Computed values

HfSi6CGe6 (space group Cm)
functional: DFT-PBEsol
volume per atom: 19 Å3/atom